Crystal & Symmetry & Case & Method & Remark & Cell spin magnetic moment [Bohr magnetons] & Highest spin magnetic moment among all atomic sites [Bohr magnetons] \\
\hline
SnSi3C4 & P-43m & P substituting for Sn, 1 in 4 & r²SCAN & doubtful & 0.399 & 0.014 \\
MgVCrO4 & Imma & P substituting for V, 1 in 4 & PBEsol & - & 4 & 2.518 \\
GaAlN2 & Cm & neutral Ga vacancy (site 1 of 3), 36-atom cell & LDA & - & 3 & 0.676 \\
Sr2NiMoO6 & I4/m & neutral strontium vacancy (V(Sr)), 40 atoms/cell & r²SCAN & - & 6 & 1.396 \\
Sr3Fe2O5Cl2 & I4/mmm & tellurium substituting for chlorine (Te(Cl)), 25% Te-doped & HSE03 & not the ground state & 19 & 3.790 \\
CrF2 & P2_1/c & antimony substituting for chromium (Sb(Cr)), doped at 1 in 12, biaxially strained by -1.2% in the (100) plane & PBEsol & - & 43 & 3.023 \\
Li5Cl3Br2 & R-3m & sulfur substituting for bromine (S(Br)), 1 out of 8 & RPBE & doubtful: the moment doesn't fit the electron count, so bands are partly filled on this k-mesh & 0.783 & 0.342 \\
Ca3PbF8 & P4/mmm & neutral F interstitial, 24-atom cell & AM05 & doubtful & 0.000 & 0.000 \\